DFT results

Formula; Space group; System; Method; Remark; Result
gaseous Pd(NH2)(acac)⁻; -; anion of: (acetylacetonato)(amido)palladium; ωB97M-V//ωB97X-D3(BJ); -; ground-state spin multiplicity 2
α-quartz O₂Si; -; defect pair of an interstitial lithium atom and hafnium replacing silicon, charge 0, spin 1/2, about C2 symmetry, nucleus: Si with 4 O at 1.60 to 1.63 Å, 3.17 Å from the atom with the most spin, mean of 2 alike; PBEsol on HSE06 geometries; "this charge is never the stable one; the isotropic part lacks core polarization"; "isotropic ²⁹Si hyperfine coupling a 2.28 MHz; axial ²⁹Si hyperfine coupling b (A∥ = a + 2b) 0.24 MHz"
CH₃NH₂(a) → CH₃(a) + NH₂(a) on the platinum (111) surface; -; -; optB88-vdW//rev-vdW-DF2; the same calculation in rev-vdW-DF2 missed its lab check; "activation barrier from the adsorbed reactant 2.32 eV; energy of the transition state relative to the gas-phase reactant 0.89 eV"
monoclinic ZrO2; P21/c; La on Zr's site next to Nb on Zr's site, charge +1, spin 1/2, about C1 symmetry, nucleus: Zr with 7 O at 2.03 to 2.32 Å, 2.23 Å from the atom with the most spin; HSE; "a lower, rearranged state exists; the isotropic part is numerically unsure by about 3 MHz; the isotropic part lacks core polarization"; "principal ⁹¹Zr hyperfine value (smallest in size) -1.44 MHz; principal ⁹¹Zr hyperfine value (middle in size) -1.49 MHz; principal ⁹¹Zr hyperfine value (largest in size) -11.4 MHz"
conversion of Ta(N(CH₃)₂)4(NH₂)* to Ta(N(CH₃)₂)3(NH₂)* + N(CH₃)₂* on the N-terminated (101̄1) facet of ε-TaN; -; -; rev-vdW-DF2; this method missed its lab check; activation barrier from the adsorbed reactant 0.52 eV
rutile GeO₂; -; gold replacing germanium, charge -1, spin 1, about D2h symmetry, nucleus: Ge with 6 O at 1.81 to 1.92 Å, 3.47 Å from the atom with the most spin, mean of 4 alike; HSE; the isotropic part lacks core polarization; "principal ⁷³Ge hyperfine value (smallest in size) -3.01 MHz; principal ⁷³Ge hyperfine value (middle in size) -3.04 MHz; principal ⁷³Ge hyperfine value (largest in size) -3.62 MHz"
amorphous In-Zn oxide (In:Zn = 1:1); -; "O atom (bonded to 1 In and 3 Zn; 2.86 Å from the defect) at an O vacancy (charge +2; the missing O was bonded to 4 In; nearest metals In at 2.6 Å, In at 2.7 Å, In at 2.7 Å, In at 2.8 Å and Zn at 3.4 Å)"; r²SCAN; "such values missed their lab check; a learned potential made the glass; includes a lasting rearrangement of the glass"; "quadrupole coupling C_Q of ¹⁷O -4.10 MHz; field-gradient asymmetry η 0.27"
ordered Hf₀.₅Zr₀.₅O₂; Pc; defect pair of an interstitial hydrogen atom and tungsten replacing hafnium, polar orthorhombic phase, Hf and Zr in alternate (001) planes, charge -1, spin 1, about C1 symmetry, nucleus: O with 1 Hf at 2.03 Å and 2 Zr at 2.03 to 2.13 Å, 2.93 Å from the atom with the most spin; DD-PBE0 on HSE06 geometries; -; "isotropic ¹⁷O hyperfine coupling a -6.05 MHz; axial ¹⁷O hyperfine coupling b (A∥ = a + 2b) -0.77 MHz; quadrupole coupling eQVzz/h of ¹⁷O 0.85 MHz; net spin on the atom (in its Voronoi cell) 0.016 electrons"
reaction Ir(cod)(Cp)* → Ir(Cp)* + cod* on Ir(111) precovered with 5.6 CO per nm²; -; 1.61 nm² cell, cod: 1,5-cyclooctadiene; harmonic transition-state theory on RPBE//rev-vdW-DF2; "the barrier may be too high, as the path starts above the reactants' lowest state; DFT didn't follow the whole path; may be too fast, as any rise to the separated fragments isn't counted"; log10 of the reaction probability per collision from the gas (300 °C, if the layer doesn't block it) -39.3
subsurface interstitial F under the Ru/Si-terminated CsCl-type RuSi(110) surface; -; the most weakly bound atom of an adsorbed layer of 5.5 F atoms/nm² (4 per cell), with the others left on the surface, most stable site 2.15 to 4.3 Å deep; rev-vdW-DF2; "a host atom moved far off its site; metastable, as a structure with a displaced host atom lies lower"; "height of F above the clean surface's top atoms -2.98 Å; distance from F to the nearest Si 1.85 Å; distance from F to the nearest Ru 2.22 Å; distance from F to the nearest other F of the layer 5.13 Å; Bader charge of F -0.89 e"
In-Ga-Zn oxide (amorphous, 5:1:6 metal atomic ratio); -; O atom (bonded to 1 In and 3 Zn at 1.96 to 2.16 Å), quenched structure 7, no defects; HSE06 on r2SCAN geometries; "such values missed their lab check; a learned potential made the glass"; quadrupole coupling C_Q of ¹⁷O -2.50 MHz
reaction AlH(CH₃)₂* → AlH(CH₃)* + CH₃* on Al-terminated Al₃Ti(110) precovered with 3.6 N(CH₃)₂ per nm²; -; 1.4 nm² surface supercell; rev-vdW-DF2; "this method puts whole depositions too far uphill; the layer rearranges into a higher form than its reference, and a lower one may exist; an adsorbed state may be short-lived; it may split as it lands"; reaction energy (each species adsorbed separately) -0.46 eV
H₂ on Ru(0001) with 2.9 preadsorbed PF₃ per nm²; -; 1.02 nm² surface supercell; RPBE//rev-vdW-DF2; the same calculation in rev-vdW-DF2 missed its lab check on clean surfaces; adsorption energy (negative if bound) -0.28 eV
hydroxylated bixbyite In2O3(111), with 3.4 bridging OH per nm²; -; "O atom (in C2H5O; bonded to C, and to 2 In of the surface) of the adsorbed product of the step OH* + EtOH → OEt* + H2O, coverage 0.56 per nm²"; r2SCAN+rVV10; the product may have lower forms; "bond length O-C 1.40 Å; shortest bond length O-In (to the surface) 2.23 Å; longest bond length O-In (to the surface) 2.28 Å; height above the adsorbate-free surface's top heavy atom 0.0 Å"
hydroxylated monoclinic HfO2(-111), with 2.3 terminal OH and 2.3 bridging OH per nm²; -; "C atom (in C3H8AlO2; bonded to 3 H and C; one of 2 alike) of the adsorbed product of the step O-AlMe(OiPr)* + H2O → O-Al(OH)(OiPr)* + CH4 (earlier: AlMe2(OiPr) monomer binds at O-H and loses Me as CH4), coverage 0.76 per nm²"; r2SCAN on r2SCAN+rVV10 geometries; the product may have lower forms; "Bader charge of C (ground state) 0.00 e; Bader charge of C (with the core hole, counting its charge) -1.11 e; adsorbate's gain of Bader electrons with the core hole (which overstates the charge transfer) 0.10; range of the initial-state C 1s shifts over the like atoms (highest less lowest) 0.23 eV"
cubic BAs; F-43m; Ti on B's site; HSE; "less sure for a partly filled d or f shell; this method missed its lab check"; "transition level above valence band (0/-1) 1.33 eV; transition level below conduction band (0/-1) 0.50 eV"
Al₃Hf; I4/mmm; D0_22 structure, 0.2 at.% excess Hf; r2SCAN + dilute-defect thermodynamics; "this method missed its lab check on diffusion in compounds; a lower path may exist"; "effective activation energy at 300 °C of diffusion by the divacancy, formation plus migration (along c) 6.85 eV; effective activation energy at 300 °C of diffusion by the Hf interstitial, formation plus migration (along c) 3.99 eV"
AlN; -; defect pair of an interstitial hydrogen atom and oxygen replacing nitrogen, overall spin moment 1 μB when the defect charge is +1, 0 μB when it is 0; r2SCAN + one-dimensional multiphonon theory with HSE06 coupling; "one charge is never the lowest (negative U); other routes probably dominate; such values missed their lab check badly, and real capture can be far faster"; direct multiphonon capture cross-section at 300 K (electron capture at charge +1) 2.8e-21 cm²
CuAu-I ordered In₀.₅Ga₀.₅As; -; defect pair of an interstitial hydrogen atom and sulfur replacing arsenic, alternating In and Ga (001) planes (real alloy largely random), charge state 0; r²SCAN; -; "Bader charge of Ga (one atom 1.0 Å from the defect's centre) 0.75 e; Bader charge of As (mean over 2 atoms 2.5 Å from the defect's centre) -0.70 e; Bader charge of As (one atom 2.8 Å from the defect's centre) -0.69 e; Bader charge of Ga (one atom 4.1 Å from the defect's centre) 0.80 e; Bader charge of In (mean over 2 atoms 4.2 Å from the defect's centre, the lower in value of 2 sorts there) 0.74 e; Bader charge of In (mean over 2 atoms 4.2 Å from the defect's centre, the higher in value of 2 sorts there) 0.81 e"
As dangling bond backed by two Ga and one As, near the Al₂O₃/As-terminated GaAs(001) interface; -; 1.6 Å into the GaAs from interface 2, the lower As-terminated (001) face of GaAs against Al2O3, total charge 0, reaction: As• + NH3 → As-NH2 + H; RPBE; "one path at one site in one model; the released atom ends up bonded, not free; an end point may not be fully relaxed; the bonds that change differ from those named; more than one step, with one saddle converged; the path dips below its start; the reactants have a lower arrangement; not checked against measurements"; forward barrier 0.21 eV
In-Ga-Zn oxide (amorphous, 2:1:3 metal atomic ratio); -; Zn atom (bonded to 4 O at 1.97 to 2.01 Å), quenched structure 6, no defects; r²SCAN; "such values missed their lab check; a learned potential made the glass"; "quadrupole coupling C_Q of ⁶⁷Zn 43.9 MHz; field-gradient asymmetry η 0.06"
CdF₂ surface with (111) orientation; -; reaction Cd* + NH3(g) → Cd(NH3)* at a top Cd atom (originally bonded to 7 F), surface unit cell of 1.50 nm²; HSE06-D3(BJ)//r2SCAN+rVV10; not checked against measurements; reaction energy of the ligand's uptake -1.06 eV
freestanding (110)-oriented film of TiO₂ in the α-PbO₂ structure (Pbcn, 4 cation layers thick); -; indexed in a 4.5 × 5.5 × 4.9 Å basis, double-sided H₂O adsorption, 2 per side per 35 Å² cell; one-shot HSE06 on r2SCAN+rVV10 orbitals and geometries; the same calculation in r2SCAN+rVV10 missed its lab check; "surface energy (mean of both faces, relative to the crystal and free H2O at 0 K) -0.11 J/m2; energy change from the bare film (per H2O taken up, negative if favorable) -1.205 eV"
α-As2Te3; C2/m; interstitial Co; r2SCAN+rVV10 with HSE06 band edges; "a lower state may be missing; spin-orbit coupling matters here, and is left out; less sure for a partly filled d or f shell; this method missed its lab check"; "transition level above valence band (0/-1) 0.60 eV; transition level below conduction band (0/-1) 0.16 eV"